Q: What does mBEEF give for Ir2CuAl (P4/mmm)?
A: The ΔHf is -0.42 eV per atom.

Task: estimate the r2SCAN result for K3Na2AuO2Te (P-4m2) (+1% biaxial strain in the (001) plane).
Answer: atomic volume 27.2 Å³ per atom

Task: estimate the PBEsol result for trigonal HgBi2 (P-3m1).
Answer: K0 30 GPa

Task: estimate the PET-OMat-S (machine-learned potential) result for ZrTiFe2Ir2Ga2 (I-4).
Answer: K0 206 GPa

Task: estimate the r2SCAN result for Ruddlesden–Popper Sr3V2O7 (at 3 GPa).
Answer: magnetic moment per atom 0.17 μB/atom

Q: What does optB88-vdW give for TaRh (P4/mmm) (remark: doubtful: it includes the strain energy of another functional's geometry)?
A: The ΔHf is -0.46 eV per atom.

Task: estimate the MS0 result for CsLiHgTe2 (I-4m2).
Answer: ΔHf -0.89 eV per atom

Q: What does vdW-DF3-opt2 give for tetragonal PtAu4Mg4 (I4/mmm)?
A: The density of states within about 0.2 eV of the Fermi energy is 0.335 states/eV per atom.

Task: estimate the PET-MAD-S 1.6 (machine-learned potential) result for rhombohedral Zr4InGaC2 (R-3m).
Answer: second-order elastic constant C44 58.76 GPa, Poisson's ratio νH in the Hill approximation 0.239, aggregate compressional wave velocity VP 5.611 km/s, polycrystalline transverse sound velocity 3.287 km/s and Debye temperature derived from elastic moduli 416.1 K

Task: estimate the HSE06 result for Sn2Pb3Si3 (Amm2) (-0.75% biaxial strain in the (001) plane) (remark: doubtful: the k-mesh, or the interpolation on it, may be too coarse).
Answer: density of states within about 0.2 eV of the Fermi energy 0.086 states/eV per atom

Task: estimate the r2SCAN+D3(BJ) result for rhombohedral ReNbS4 (R3m) (on the lattice of ReVS4).
Answer: density of states within about 0.2 eV of the Fermi energy 0.507 states/eV per atom, spin polarisation in the vicinity of the Fermi level 40.77 % and maximum local spin moment 0.364 Bohr magnetons

Q: What does MS0 give for hexagonal AsS2 (P63/mmc) (remark: doubtful: it includes the strain energy of another functional's geometry)?
A: The energy relative to the C2/m phase is 432.2 meV atom⁻¹.